Sc$_4$Ru$_2$In$_5$ in P2/m, #10 by r²SCAN => absorption of a small sphere in water (400 to 700 nm) 17 μm²/μm³, absorption of a small sphere in water (700 to 1350 nm) 5.0 μm²/μm³
ZrAgSi in P$\bar{6}$m2, #187 by r²SCAN => absorption of a small sphere in water (400 to 700 nm) 12 μm²/μm³, absorption of a small sphere in water (700 to 1350 nm) 4.0 μm²/μm³
Mg$_8$PdBi$_2$ in C2/m, #12 by r²SCAN => absorption of a small sphere in water (400 to 700 nm) 15 μm²/μm³, absorption of a small sphere in water (700 to 1350 nm) 5.5 μm²/μm³
Ta2MoB2 in P4/mbm by r²SCAN => absorption of a small sphere in water (400 to 700 nm) 10 μm²/μm³, absorption of a small sphere in water (700 to 1350 nm) 3.8 μm²/μm³